Calculated properties

O2PbZn [P4mm, #99] / DFT (LDA) / volume: 16.5 Å³/atom
PdPtSi2 [Pmc2_1, #26] / DFT (PBEsol) / density of states within about 0.2 eV of the Fermi level: 0.241 states/eV per atom / shear modulus (Hill average): 73.94 GPa / Young's modulus (Hill average): 195.4 GPa / Poisson's ratio (Hill average): 0.322 / longitudinal speed of sound in a polycrystal: 5.279 km/s / transverse speed of sound in a polycrystal: 2.707 km/s
InRh6V [P4/mmm, #123] / r2SCAN+rVV10 / formation energy: -0.33 eV/atom
Al2AsN [Pmma, #51] / MN12-SX / theoretical smallest direct gap: 1.056 eV
TiAgPtAl [I-4m2] / SOGGA11 / formation energy: -0.61 eV/atom
AuCu3-type YSn3 [Pm-3m] / MACE-MPA-0 (machine-learned potential) / lowest optical phonon at the zone centre (negative if imaginary): 62.76 cm⁻¹
CuIrMoW [Pmm2, #25] / SCAN / density of states within about 0.2 eV of the Fermi level: 0.636 states/eV per atom / mean Fermi velocity: 4.188 10⁵ m/s
Mo5Ni2 [C2/m, #12], P = 6 GPa / DFT (PBEsol) / volume: 13.7 Å³/atom
Hf4MoN6Nb [Amm2, #38] / PET-OMat-S (machine-learned potential) / shear modulus (Hill average): 147.1 GPa / Young's modulus (Hill average): 374.6 GPa / Poisson's ratio (Hill average): 0.273 / longitudinal speed of sound in a polycrystal: 6.233 km/s / transverse speed of sound in a polycrystal: 3.482 km/s / elastic Debye temperature: 515.0 K
Fe3MnNi12 [P4/mmm, #123], -0.5% [110] uniaxial strain / hybrid DFT (HSE06) / theoretical band gap: 0.00 eV
PtS4Se2Ta2 [C2/m, #12] / r2SCAN+D3(BJ) / theoretical band gap: 0.00 eV
FePd9Ti2 [P4/mmm, #123] / PET-OMat-S (machine-learned potential) / elastic constant C44: 104.6 GPa / Poisson's ratio (Hill average): 0.300 / longitudinal speed of sound in a polycrystal: 5.167 km/s / transverse speed of sound in a polycrystal: 2.760 km/s / elastic Debye temperature: 372.5 K